Calculated properties

At the HSE06 level, ordered Mg0.75Zn0.25Te [Pmn2_1] shows an atomic volume of 32.6 Å³ per atom. According to r²SCAN+rVV10, VO2Cl [P4/n] has a net magnetization of 0.00 μB per atom. According to r2SCAN, TiMoRe2 [Fm-3m] has a bulk modulus K of 291 GPa. At the r2SCAN level, Sc2Mg2Zr4Nb2Al9 [P-6m2] shows a mass per unit volume of 4.41 g/cm3, a ΔE vs. competing phases of 29 meV/atom, a cohesion energy of 4.62 eV per atom and a density of states at the Fermi energy of 0.45 per eV per atom.